* Mg<sub>2</sub>Sn<sub>2</sub>SiO<sub>8</sub> [C2/m]: MACE-MPA-0 (machine-learned potential) (remark: without LO-TO splitting) maximum zone-center phonon frequency (no LO-TO splitting) 796 cm^-1